MgRh4Se8(001) slab in F-43m, no. 216, 5.2 Å slab; HSE; density of states within about 0.2 eV of the Fermi level: 0.600 states/eV per atom